Calculations on titanium vanadium carbide (TiV2C) in Cmcm with DFT-r2SCAN yield a calculated density of 5.87 g/cc, a ΔE vs. competing phases of 85 meV/atom, a cohesive energy (E_coh) of 5.85 eV per atom and a Fermi-level density of states of 0.69 per eV per atom.
With r2SCAN+U, we obtain for potassium nickel oxide (K4Ni3O6) in C2/m (no spin) a calculated density of 3.38 g/cc and a Fermi-level density of states of 0.901 per eV per atom.
Calculations on PbSn4Te5 in I4/mmm with r2SCAN+rVV10 yield a calculated density of 6.80 g/cc, a ΔE vs. competing phases of 4 meV/atom and a cohesive energy (E_coh) of 3.27 eV per atom.
With DFT-r2SCAN, we obtain for RbGaI3 in P21/c a calculated density of 3.94 g/cc, a ΔE vs. competing phases of -35 meV/atom and a cohesive energy (E_coh) of 2.56 eV per atom.
With DFT-r2SCAN, we obtain for beta-FeB in Pnma a calculated density of 6.81 g/cc, a ΔE vs. competing phases of 19 meV/atom, a cohesive energy (E_coh) of 5.66 eV per atom and a Fermi-level density of states of 0.42 per eV per atom. In the lab, FeB (Pnma) shows a density of 6.706 g/cm³ (X-ray).
With DFT-r2SCAN, we obtain for tin telluride (Sn2Te5) in R-3m a calculated density of 6.47 g/cc, a ΔE vs. competing phases of 50 meV/atom, a cohesive energy (E_coh) of 2.66 eV per atom and a Fermi-level density of states of 0.17 per eV per atom.
With r2SCAN+rVV10, we obtain for Bi3Sb2Te2 in C2/m a calculated density of 7.68 g/cc, a ΔE vs. competing phases of 100 meV/atom, a cohesive energy (E_coh) of 2.64 eV per atom and a Fermi-level density of states of 0.25 per eV per atom.
With DFT-r2SCAN, we obtain for lanthanum zinc chromium sulfide (La3ZnCrS7) in P63 a calculated density of 4.53 g/cc, a ΔE vs. competing phases of 34 meV/atom and a cohesive energy (E_coh) of 5.05 eV per atom.